First-principles data

[r²SCAN+D4] Rb2LuInI6 (Fm-3m): average electron effective mass = 0.36 m_e